Ga5Ge (space group No. 65) by PET-MAD-S 1.6 (machine-learned potential) -> formation enthalpy 0.2 eV/atom
ZnSrO2(100) surface (space group No. 62), slab thickness = 11.6 Å by r2SCAN -> ionization potential (IP) 5.1 eV
K2NiF4-type Ca2SiO4 (space group I4/mmm), (100) surface, 7.1 Å film by PBEsol -> E_vac − E_CBM 1.4 eV
InAgBaP2(001) surface (space group No. 12), slab thickness = 9.1 Å by HSE12 -> E_vac − E_CBM 2.2 eV
CuPt4Ca2Si3 (space group No. 115), point defect Ca_Si^{×} (4-fold site), 30-atom host supercell by r2SCAN -> electronic density of states near the Fermi level (within about 0.4 eV) 0.420 states/eV per atom
Ti3Se(010) surface (space group No. 63), slab thickness = 14.1 Å by MACE-MPA-0 (machine-learned potential) -> specific surface energy 1.5 J/m²
Ni6RhZr2(001) surface (space group No. 12), slab thickness = 12.0 Å by PBEsol -> specific surface energy 2.4 J/m²
AlCo2Si(110) surface (space group No. 225), slab thickness = 7.9 Å by HSE06 -> calculated E_gap 0.0 eV
Ga3PAsSb (space group Pm), Cd substituting for Ga (site 6 of 6), 1 in 12 by HSE06 -> calculated largest E_g near the Fermi energy 0.470 eV, calculated energy of the lowest unoccupied state relative to the highest occupied state 0.000 eV
Sr4SbTe2Cl (space group No. 139) by PBEsol -> formation enthalpy -1.7 eV/atom
Hf8Ti (space group No. 191) by PBEsol -> atomic volume 21 Å³/atom
full-Heusler AlMn2Ti, point defect Sn_Al, 1 in every 8 substituted by rMS-RPBEl (remark: doubtful) -> electronic density of states near the Fermi level (within about 0.4 eV) 0.573 states/eV per atom, spin polarisation of the electronic states near the Fermi level -81.61 %, net magnetic moment of the simulation cell (spin only) 22.92 μ_B, largest single-site spin moment (m_max) 1.915 μ_B
InPtV6 (space group No. 200), point defect Pt_In^{×}, 32-atom cell, μ_i = μ_i(pure element) by r2SCAN -> E_f -2.3 eV
Co2BaN2(101) surface (space group No. 140), slab thickness = 7.5 Å by r2SCAN -> E_vac − E_F 3.3 eV
AlAg2Ti3 (space group No. 123) by r2SCAN -> atomic volume 17 Å³/atom
Au2CaBaAs2(11-20) surface (space group No. 164), slab thickness = 6.7 Å by HSE06 -> ionization potential (IP) 4.0 eV